Calculated properties

Within r2SCAN meta-GGA, Te segregated at the Σ9 (221)[1-10] symmetric tilt grain boundary in fcc Cu (on a Cu site at a distance of 1.6 Å from the grain boundary plane, 1 solute atom per 0.77 nm² of boundary) (remark: this method missed its lab check) is found to have a segregation energy from a substitutional site in bulk Cu (negative if bound) of -0.49 eV.
Within r2SCAN meta-GGA, Mn at the coincidence interface of Cu(111) with Ti-terminated TiN(111) (substituting on the most open Cu site, one solute atom per 0.66 nm², matched at 4:3 surface cells, rotated by 30°, TiN strained by -2.4% and -2.4%) (remark: not checked against measurements; an idealized interface, with no sites tried inside the TiN) is found to have a segregation energy from a substitutional site in bulk Cu (negative if bound) of 0.02 eV.
magnesium at the coincidence-lattice interface of copper (111) with the tantalum-terminated (0001) face of WC-type TaN (one impurity atom per 0.66 nm², near-coincidence match of 4:3 surface cells, in-plane rotation 30°, misfit accommodated by straining TaN -0.6% and -0.6%) was studied in RPBE (remark: not checked against measurements; an idealized interface, with no sites tried inside the TaN), where its segregation energy from a substitutional site in bulk Cu (negative if bound) (most stable site) equals -0.08 eV.
Co at the coincidence interface of Cu(111) with Si-terminated 3C-SiC(111) (one solute atom per 0.72 nm², matched at 13:9 surface cells, rotated by 13.9°, SiC strained by -1.4% and -1.4%) was studied in r2SCAN meta-GGA (remark: not checked against measurements; an idealized interface, with no sites tried inside the SiC), where its segregation energy from a substitutional site in bulk Cu (negative if bound) (most stable site) equals -0.26 eV.
Within r2SCAN meta-GGA, Al at the coincidence interface of Cu(111) with N-terminated wurtzite AlN(000-1) (substituting on the most open Cu site, one solute atom per 0.72 nm², matched at 13:9 surface cells, rotated by 13.9°, AlN strained by -2.2% and -2.2%) (remark: not checked against measurements; an idealized interface, with no sites tried inside the AlN) is found to have a segregation energy from a substitutional site in bulk Cu (negative if bound) of -0.87 eV.